PBEsol+D3(BJ) run on InGa2AlAs4 (space group Amm2, no. 38) finished: energy of formation = -0.24 eV/atom
GW (G0W0 from r2SCAN) run on Ag2CdGeTe2Se2 (space group C2, no. 5), (100) in-plane biaxial strain of -0.75% finished: calculated smallest direct gap = 0.641 eV